Calculated properties

α-cristobalite SiO2(101) with 4.9 single silanols per nm², reaction O-Co(C5H5)* + H2 → O-CoH* + CpH (co-reactant's ligand exchange; following O-H* + CoCp2 → O-Co(C5H5)* + CpH; the grafted Co is bonded to one O and one OH of the surface), 1.63 nm² cell / ωB97M-V//r2SCAN+rVV10 (remark: r2SCAN+rVV10 missed its lab check on barriers; a spin crossing wasn't calculated; its electronic state is in doubt; the reference surface isn't in its lowest form) / saddle-point energy relative to the separated reactants: 0.85 eV
GeSe2 (amorphous), reaction Ge-Se + NH3 → Ge-NH2 + H-Se of one molecule with one Ge-Se bond, one scissile bond of 2.37 Å selected for a low-lying transition state, with 4 Se around the target Ge and 2 Ge around the leaving Se, whose other bond is at 101° to it / PBE0-D3(BJ) on r2SCAN+rVV10 geometries (remark: barely checked against measurements; a learned potential made the glass; probably about 0.2 eV too low, to judge by coupled cluster on molecules; a higher saddle may lie on the way) / TS energy (relative to the isolated molecule and bare glass): 0.32 eV / transition-state energy above the molecule's lowest state beside the bond: 0.75 eV
β-Si3N4(10-10) with 4.5 NH2 and 4.5 NH per nm², etch step (*N)3Si(NH2) + HF(g) + H2O(g) → (*N)3SiF + H2O(g) + NH3(g) (HF replacing NH2, with H2O as the proton's relay), 1.32 nm² cell / HSE06-D3(BJ)//r2SCAN+rVV10 with a CCSD(T) cluster correction (remark: r2SCAN+rVV10 missed its lab check on barriers) / relative TS energy (separated reactants = 0): -0.66 eV / reverse activation barrier with respect to the adsorbed final state: 1.25 eV
methyl-terminated OSG (SiCOH) with Me/Si = 1.0 (Si22C22O33H66 cell), reaction Si-O + H2S → Si-SH + H-O of one molecule with one Si-O bond, for one 1.63 Å Si–O bond selected for low transition-state energy, attacked Si coordinated by 3 O and 1 C, leaving O by 2 Si, Si–O–Si angle 132° / r2SCAN on r2SCAN+rVV10 geometries (remark: barely checked against measurements; the glass is a bond-switching model; probably about 0.2 eV too low, to judge by coupled cluster on molecules) / TS energy (relative to the isolated molecule and bare glass): 1.66 eV / transition-state energy above the molecule's lowest state beside the bond: 1.79 eV